Formula & System & Method & Remark & E(q = 0, Req of q = -1) − E(q = 0, Req of q = 0) [eV] & Huang–Rhys factor S for relaxation in charge state 0 from the geometry of charge state -1 & Effective harmonic phonon energy of the q = 0 potential energy curve in the 0/-1 configuration coordinate diagram [meV] & E(q = -1, Req of q = 0) − E(q = -1, Req of q = -1) [eV] & Huang–Rhys factor S for relaxation in charge state -1 from the geometry of charge state 0 & Effective harmonic phonon energy of the q = -1 potential energy curve in the 0/-1 configuration coordinate diagram [meV] \\
\hline
baddeleyite-type hafnia & W–vacancy defect pair (WHf–VO), 3-fold Hf-coordinated O site, mean distance 2.08 Å, total magnetic moment 2 μB for q = 0 and 3 μB for q = -1, metastable configuration for q = 0 & DD-r2SCAN & such values missed their lab check & 1.07 & 24 & 38 & 1.06 & 24 & 37 \\